compound; system; functional; remark; vertical photoionization energy (electron release from charge -2) [eV]
m-HfO₂; Sn_Hf center, net spin 1 μB at charge -1 and 0 μB at charge -2; r2SCAN; "one charge is never the lowest (negative U); such energies were too low in their lab check"; 2.06